Computed values

Task: estimate the LDA result for the (100) surface of MgY2Cu2 (space group P4/mbm) (11.4 Å film) (remark: doubtful).
Answer: DOS near EF (about ±0.2 eV) 0.869 states/eV per atom

Q: What does HSE06 give for a (110)-oriented SrY4In5 surface (space group #123) (slab thickness = 10.6 Å) (remark: doubtful: it includes the strain energy of another functional's geometry)?
A: The γ_surf is 0.8 J/m².

Q: What does r²SCAN+D3(BJ)-ATM+SOC give for a (10-10)-oriented Ta2IrAl3 surface (space group #194) (slab thickness = 13.3 Å) (remark: doubtful: it includes the strain energy of another functional's geometry)?
A: The γ_surf is 2.3 J/m².

Task: estimate the r2SCAN result for a neutral Ge monovacancy in La3CrAl3Ge2 (space group #157) (27-atom supercell).
Answer: DOS near EF (about ±0.4 eV) 0.452 states/eV per atom, spin polarization near the Fermi level -6.39 %, net magnetic moment of the simulation cell (spin only) 10.15 μB and maximum local spin moment 3.547 μB

Q: What does HSE06 give for Zn substituting for Al in PtPdAl (space group Pnma) (1 in 8)?
A: The DOS near EF (about ±0.4 eV) is 0.264 states/eV per atom.

Task: estimate the PBEsol result for Mg5In2Sn2 (space group C2/m).
Answer: compression modulus 44 GPa

Task: estimate the HSE06 result for a (100)-oriented β-BiF3 surface (slab thickness = 16.3 Å).
Answer: calculated minimum direct energy gap 5.852 eV

Q: What does HSE06+D3(BJ) give for a sheet of HfZr2S3Te3 (space group #1) (3 ML) (remark: doubtful)?
A: The EA is 5.0 eV.

Q: What does MGGAC give for a (11-20)-oriented Fe surface (space group #191) (slab thickness = 7.6 Å)?
A: The net magnetic moment μ is 2.7 μB/atom.

Q: What does HSE06 give for SnGe6Si (space group #160)?
A: The DOS near EF (about ±0.4 eV) is 0.018 states/eV per atom.

Q: What does HSE06 give for Nb at the In position in InSiTe3 (space group #162) (1/6 substitution)?
A: The calculated largest Eg near the Fermi energy is 0.505 eV and the calculated energy gap between occupied and unoccupied states is 0.000 eV.

Task: estimate the r²SCAN+SOC result for a neutral Ga vacancy (site 2 of 4) in Sr3Ga8 (space group P-1) (44-atom cell).
Answer: DOS near EF (about ±0.4 eV) 0.386 states/eV per atom